- decomposition of adsorbed SiH3N(C(CH3)(NCH(CH3)2))(CH(CH3)2) to adsorbed SiH2N(C(CH3)(NCH(CH3)2))(CH(CH3)2) and an adsorbed hydrogen atom on the Ni/Si-terminated (111) surface of NiSi: r²SCAN+rVV10//rev-vdW-DF2 (remark: not checked against measurements) reaction energy at infinite separation of the adsorbed species -1.60 eV
- CCCCC(a) → CCC(a) + C2(a) at the Al-terminated Al3Ti(110) surface: harmonic transition-state theory on r²SCAN+rVV10//rev-vdW-DF2 (remark: the same calculation in rev-vdW-DF2 missed its lab check on barriers) log10 of the rate constant of the forward reaction in s⁻¹ at 200 °C 2.8, log10 of the rate constant of the forward reaction in s⁻¹ at 300 °C 4.7, log10 of the rate constant of the forward reaction in s⁻¹ at 400 °C 6.1, base-10 logarithm of the per-site reverse rate constant in s⁻¹ at 300 °C and unit coverages -2.7
- transition state of the gas-phase reaction MoCp2 + SiH3OH → MoH(OSiH3)Cp2, triplet path; second reactant: a molecular model of a lone silanol, in its smallest model; surface modeled: silica: ωB97X-D3(BJ) distance between the H and O atoms of the bond being broken 1.61 Å, MBO(H–O) for the breaking bond 0.12, d(Mo–H) of the forming bond 1.69 Å, BO_Mayer(Mo–H) of the forming bond 0.68, d(Mo–O) of the forming bond 2.68 Å, BO_Mayer(Mo–O) of the forming bond 0.25
- short-circuited CoSi2(001)/wz-AlN(0001)/CoSi2(001) heterostructure with each electrode terminated by its Co plane, 8 cation planes thick, fluorite-type CoSi2 strained to fit the film, abrupt single-domain model, planes counted from the interface that the polarization points away from: r²SCAN+rVV10 (remark: not checked against measurements; an electrode reconstructed) Fermi-level density of states of cation layer 1 0.0044 per eV per cation, Fermi-level density of states of cation layer 2 0.00044 per eV per cation, Fermi-level density of states of cation layer 3 6e-05 per eV per cation, Fermi-level density of states of cation layer 4 1e-05 per eV per cation, Fermi-level density of states of cation layer 5 3.1e-05 per eV per cation, Fermi-level density of states of cation layer 6 0.00029 per eV per cation
- TaCl5 adsorbed on bare NiAl(110), coverage 1.08 per nm², intact: r²SCAN+rVV10 Bader net charge on the adsorbed molecule or its fragments -1.19 e, ΔΦ 0.59 eV
- gas-phase dissociative electron attachment e⁻ + guan → (CH3)2NC(N)NCH(CH3)2⁻ + iPr, parent molecule: the neutral radical of the N,N'-diisopropyl-2-dimethylamidoguanidinato ligand: ωB97M-V//ωB97X-D3(BJ) (remark: not checked against measurements) thermochemical threshold at 0 K 1.17 eV
- Ru(10-11) with adsorbed CH: optB88-vdW//rev-vdW-DF2 (remark: the same calculation in rev-vdW-DF2 missed its lab check) E_form using CH4 gas and H2 gas as references 0.05 eV
- unsupported 8-cation-layer (101) slab cleaved from ferroelectric o-HfO2 (Pca21), polar axis c, with 1 × (3 O replaced by 2 N) on each face per 36 Å² cell, faces named by its polarization as cut: r²SCAN+rVV10 (remark: not checked against measurements; the film left that phase as it relaxed, and what it became depends on the search) mean cation–anion bond length in cation layer 7 (numbered from the positively polarized face) 2.139 Å, mean cation–anion bond length in cation layer 8 (numbered from the positively polarized face) 2.049 Å
- gas-phase reaction TaCl(OiPr)4 → TaCl(OiPr)3 + OiPr: a collision-limit estimate on ωB97M(2)//PBE0-D3(BJ) (remark: not checked against measurements) log₁₀ of the upper-bound high-pressure-limit rate coefficient in s⁻¹ at 200 °C -29.5, log₁₀ of the upper-bound high-pressure-limit rate coefficient in s⁻¹ at 300 °C -20.8, log₁₀ of the upper-bound high-pressure-limit rate coefficient in s⁻¹ at 400 °C -14.7
- clean TiN(100), reaction Ru(EtCp)2 → C14H17Ru* + H* (by C-H scission, on the surface's metal atoms; Ru(EtCp)2 = bis(ethylcyclopentadienyl)ruthenium) at a full inhibitor layer of hexanethiol (bound by HexSH → C6H13S* + ½ H2; 5.6 per nm²), less one molecule per cell,, surface cell area 1.78 nm²: optB88-vdW//r²SCAN+rVV10 (remark: not checked against measurements; from a constrained structure, not a true saddle) ETS relative to the separated reactants 2.48 eV, ETS − EIS, with the adsorbed state as initial state (IS) 3.37 eV, transition-state destabilization by the inhibitor (positive if raised), inhibited minus uninhibited surface at their respective best sites 2.27 eV
- gas-phase reaction AlEt3(AsH3) → AlEt3 + AsH3: a collision-limit estimate on CCSD(T)//PBE0-D3(BJ) (remark: not checked against measurements; at the collision or kT/h limit) log₁₀ of the upper-bound high-pressure-limit rate coefficient in s⁻¹ at 200 °C 13.0
- InGaZnO4 quenched into the amorphous state at 3 K ps⁻¹, O atom (bonded to 2 In and 1 Zn; 1.74 Å from the defect) at interstitial H (charge +1; as a hydroxyl; nearest metals Zn at 2.4 Å, Zn at 2.5 Å, In at 2.6 Å, Ga at 2.9 Å and In at 3.0 Å): HSE06 on r²SCAN geometries (remark: such values missed their lab check; a learned potential made the glass; includes a lasting rearrangement of the glass) C_Q (e²qQ/h) of ¹⁷O 4.59 MHz
- ZrCp(NMe2)3 adsorbed on a free monolayer of h-BN, undissociated, 0.74 molecules/nm²: r²SCAN+rVV10 (remark: not checked against measurements) adsorption energy E_ads (negative = exothermic) -0.68 eV
- β-Si3N4(0001) surface terminated with 6.0 OH nm⁻² and 6.0 NH nm⁻², bis(cyclopentadienyl)dihydridomolybdenum adsorbed, 10 Pa gas pressure, 1.50 nm² cell: transition-state theory on HSE06-D3(BJ)//r²SCAN+rVV10 (remark: not checked against measurements; the slab has a lower form) log10 θ_mol,eq (fractional, non-reactive) at 250 °C -5.3
- gaseous dicobalt hexacarbonyl tert-butylacetylene (CCTBA), Co atom (bonded to 5 C and Co; one of 2 alike), one molecule in free space: RPBE ΔSCF on r²SCAN+rVV10 geometries (remark: its calibration, in a metal, may not carry over; less sure for a transition metal in a compound) vacuum-referenced Co 2p3/2 core-level binding energy calibrated against one experimental peak 786.71 eV
- amorphous phase of In-Ga-Zn-O with 2:2:1 cation stoichiometry, Ga atom (with a share of the trapped electrons; neighbours O at 1.89, 1.90 and 1.90 Å; nearest metal In at 2.59 Å; 2.83 Å from the defect) at interstitial H (charge -1; as a hydroxyl; nearest metals Zn at 2.3 Å, Zn at 2.4 Å, Ga at 2.7 Å, Zn at 2.7 Å and Ga at 2.7 Å): r2SCAN meta-GGA (remark: a learned potential made the glass; the structure isn't a minimum in HSE06; metals trap two of the electrons, and in HSE06 such forms are almost never as stable as charge +1) ns(defect) − ns(no defect) within the same atom's sphere 0.10
- H-covered (000-1) surface of the 4H polytype of SiC, with bilayer steps, reaction Cl(g) + H* → HCl(g) (abstraction by a radical) at a surface Si atom at a step's edge, 2.62 nm² supercell: ωB97M-V//r²SCAN+rVV10 with a CCSD(T) cluster correction (remark: not checked against measurements; a carrier lies partly on the slab's underside) E(separated products) − E(separated reactants) -0.47 eV
- the gas-phase dissociation AlH(NEtMe)⁺ → Al(NEtMe)⁺ + H: ωB97M-V//ωB97X-D3(BJ) (remark: not checked against measurements) D(0 K) 3.15 eV
- amorphous In-Zn oxide (In:Zn = 1:3), H atom (neighbours Zn at 1.76 Å (which has 4 O), Zn at 1.80 Å (4 O); nearest O at 2.29 and 2.41 Å) with the most spin in its sphere at interstitial H (charge 0; as H on metal; nearest metals Zn at 1.8 Å, Zn at 1.8 Å, Zn at 2.4 Å, Zn at 3.0 Å and Zn at 3.1 Å): LAK on r²SCAN geometries (remark: a learned potential made the glass; the structure isn't a minimum in HSE06; this form is never the stable one in HSE06) s-channel spin population in the atom's projector augmented-wave sphere 0.174 electrons
- regular O atom near the interface of amorphous Al2O3 on ZnO(11-20), 0.8 Å into the amorphous Al2O3 from interface 2, total charge +1, reaction: O-H → H on another O, sought towards the channel's middle: HSE06 hybrid DFT (remark: one path at one site in one model; not checked against measurements) forward barrier height 1.21 eV
- P-4m2 Si3Ge with 2.08% of the Si atoms replaced by P (7.5×10²⁰ cm⁻³), ordered alloy, periodic array of neutral dopants, site beside 4 Si, at the undoped r2SCAN lattice, site symmetry -42m, no spin-orbit coupling: HSE06 on r²SCAN geometries (remark: this method missed its lab check; another form is close in energy, and other methods may prefer it) optical mass for the same number of electrons added to the frozen bands of the undoped host 0.433 m_e, rigid-band unscreened plasma energy of the pristine host at equal electron density 1.55 eV
- amorphous SiO2 of low density, one CH4 molecule, at one cell's bottleneck, in a ring of 10 Si and 10 O atoms, centred 2.79 Å from the nearest atom of the undisturbed glass, closest contact H to O 2.42 Å, at the transition state: r²SCAN+rVV10 (remark: the glass is a bond-switching model) net charge of the molecule from Bader analysis 0.00 e, longest molecular bond length 1.093 Å, maximum host-atom displacement 0.43 Å, distortion energy of the glass matrix 0.08 eV
- the aqueous equilibrium [MoO3(OH)]⁻ + C3H4O4 ⇌ [MoO2(C3H2O4)(OH)(H2O)]⁻, ligand, in any protonation state: malonate: r²SCAN-D4/SMD//B3LYP-D4 with 12 explicit outer waters (remark: not checked against measurements, and ωB97M-V/SMD's mean absolute error on binding constants is 1.8 log units) logarithmic equilibrium constant log K at 25 °C -0.2
- two-atom system of uncharged Ga and Kr in free space, projectile: Ga, target: Kr at rest, energy: lab frame, scattering: classical, potential: repulsive part, state: lowest found: scalar-relativistic r²SCAN (remark: not checked against measurements) nuclear stopping cross section at 183 eV 378 eV Å², nuclear stopping cross section at 550 eV 682 eV Å², nuclear stopping cross section at 1832 eV 1260 eV Å², nuclear stopping cross section at 5496 eV 1970 eV Å²